DFT results

1. Pb2CdSSe2 (010) surface [No. 44], 8.9 Å thick film: HSE12s electron affinity (EA) 3.34 eV
2. Zr2N2Se (10-11) surface [No. 194], 6.1 Å thick film: PBEsol electron affinity (EA) 4.99 eV
3. YMoN3 (110) surface [No. 26], 12.1 Å thick film: HSE06 electron affinity (EA) 4.33 eV
4. PdSeO3, two-dimensional crystal: MS1 electron affinity (EA) 4.06 eV
5. LaO2 (010) surface [No. 71], 13.2 Å thick film: r2SCAN electron affinity (EA) 1.40 eV
6. LiC2HO2 (010) surface [No. 2], 9.4 Å thick film: mTASK electron affinity (EA) 2.04 eV
7. ordered Ge0.8Si0.2 (100) surface [No. 12], H-passivated thin film, t = 17.2 Å: HSE06@PBE electron affinity (EA) 3.44 eV
8. SnTiO3 [P21/m], (010) surface, 7.5 Å film: r2SCAN electron affinity (EA) 3.24 eV
9. SrZrSe3 (010) surface [No. 62], 5.9 Å thick film: N12 electron affinity (EA) 4.09 eV
10. YAsSe (010) surface [No. 62], 3.9 Å thick film: mTASK electron affinity (EA) 4.31 eV
11. ZrS2IBr [P-1], sheet, 2 layers: LDA electron affinity (EA) 4.70 eV
12. Bi3Sb3S2Te7 [No. 1], two-dimensional crystal, 1L: LDA (remark: doubtful) electron affinity (EA) 4.48 eV
13. SrBe2N2 [I4/mcm], (101) surface, 8.9 Å film: PBEsol electron affinity (EA) 2.09 eV
14. SnGeSSe3 [Cm], sheet, 2 layers: r2SCAN+rVV10 (remark: doubtful) electron affinity (EA) 5.55 eV
15. BaZnCl4 (001) surface [No. 60], 3.4 Å thick film: r2SCAN+D4 electron affinity (EA) 2.27 eV
16. Ir2O2F3 [C2/c], (001) surface, 5.4 Å film: HSE06 (remark: doubtful) electron affinity (EA) 6.68 eV
17. Ba2MgO3 (001) surface [No. 15], 6.2 Å thick film: r2SCAN electron affinity (EA) 1.26 eV
18. GaS [No. 12], two-dimensional crystal, 1L: r2SCAN+D3(BJ) electron affinity (EA) 3.33 eV
19. ZrSeHI [No. 160], two-dimensional crystal, 1L: HSE12s (remark: doubtful) electron affinity (EA) 2.48 eV
20. BeGeN2 [Pna21], (010) surface, 5.9 Å film: HSE06 electron affinity (EA) 2.97 eV
21. Cd3O2Cl2 (001) surface [No. 14], 8.9 Å thick film: HSE06 electron affinity (EA) 4.24 eV
22. BaAgSb (100) surface [No. 109], 4.7 Å thick film: PBEsol electron affinity (EA) 1.76 eV
23. CdInSbSe (11-20) surface [No. 160], 6.7 Å thick film: HSEsol electron affinity (EA) 3.92 eV
24. Cs4ZnAs2 (11-20) surface [No. 166], 12.3 Å thick film: PBEsol electron affinity (EA) 1.80 eV
25. sanguite (KCuCl3) [No. 14], (010)-oriented surface, 13.7 Å thick film: PBEsol (remark: not the ground state) electron affinity (EA) 5.00 eV
26. Pb3SnSe4 [C2/m], (010) surface, 8.6 Å film: LDA electron affinity (EA) 3.90 eV
27. Li2CaI4 (110) surface [No. 12], 8.6 Å thick film: LAK electron affinity (EA) 2.47 eV
28. Ga2AlSb3 (100) surface [No. 36], 6.5 Å thick film: r2SCAN electron affinity (EA) 4.36 eV
29. cubic Cs2HfBr6 (111) surface, 12.4 Å thick film: r2SCAN+rVV10+SOC electron affinity (EA) 2.84 eV
30. CuAlTe2, neutral tellurium vacancy defect (site 1 of 2) in a sheet, supercell of 36 atoms: r2SCAN+D3(BJ) electron affinity (EA) 3.53 eV
31. AuCoS2 (11-20) surface [No. 194], 5.0 Å thick film: HSEsol electron affinity (EA) 5.45 eV
32. Sn2ZrF8 [C2/m], sheet, 1 layer: SCAN+rVV10 electron affinity (EA) 2.01 eV